First-principles data

1. SiSI2 (C2/m), -1.5% uniaxial strain along [010]: rVV10 electronic DOS in a window of about ±0.2 eV centered on the Fermi energy 0.404 states/eV per atom, strain-induced change in total energy 1.177 meV per atom, uniaxial stress (+ tensile, − compressive) -0.880 GPa
2. hexagonal perovskite rubidium nickel chloride, -1.5% biaxial strain in the (0001) plane: PBE highest spin moment of any atom 1.480 Bohr magnetons, strain-induced change in total energy 1.372 meV per atom, average in-plane normal stress (+ tensile, − compressive) -0.584 GPa [expt.: unstrained RbNiCl3 (P63/mmc): ordered moment 1.3 μB (for Ni, extrapolated to 0 K, neutron diffraction)]
3. HfTiGe2 (Pmma), -3.6% uniaxial strain along [001]: WC calculated band-gap energy 0.00 eV
4. HfSnSe3Te (Cm): PBE+D3(BJ) electronic DOS in a window of about ±0.2 eV centered on the Fermi energy 0.283 states/eV per atom
5. WSe3 (P-421m): rev-vdW-DF2 (remark: doubtful) average volume per atom 35.8 Å³ per atom
6. Ta2NbRu3 (P4/mmm), -3% biaxial strain in the (001) plane, other dimensions held: PBE mean nearest-neighbour (NN) spacing 2.678 Å, shortest Nb–neighbor distance in the first coordination shell 2.783 Å, longest Nb–neighbour distance in the first coordination sphere 3.413 Å
7. TiMoS5 (Pm): PET-OMAD-S (machine-learned potential) frequency of the lowest Γ-point optical mode (negative values denote imaginary frequencies) -38.21 cm⁻¹
8. Al2SbAs (P-4m2): r2SCAN formation energy -0.41 eV atom⁻¹
9. Ag2In (P63/mmc): revPBE formation energy -0.01 eV atom⁻¹
10. NaEuGa6 (P4/mmm): MACE-MPA-0 (machine-learned potential) (remark: without LO-TO splitting) highest-frequency Γ mode without LO–TO splitting 224 cm⁻¹
11. PdPtGe2 (Pmc21): MACE-MPA-0 (machine-learned potential) K0 128 GPa
12. Ta3C2 (R3m): SCAN formation energy -0.54 eV atom⁻¹